{"compound": "non-crystalline Hf2Si2O5N2", "system": "reaction Hf-O + HBr → Hf-Br + H-O of one molecule with one Hf-O bond, at one 2.05 Å bond picked for a low transition state, with the attacked Hf bonded to 4 O and 1 N, and the leaving O to 1 Si and 1 Hf at an angle of 139° to the bond, in the product", "method": "r²SCAN+rVV10", "remark": "a learned potential made the glass; other bonds change too; the molecule splits at another bond first; the attacked bond doesn't fully break", "QTAIM charge of the attacked Hf center [e]": 2.58, "Bader effective charge of the departing O atom [e]": -1.48, "Bader charge of the bromine from the molecule [e]": -0.69, "transferred-H Bader charge [e]": 0.68}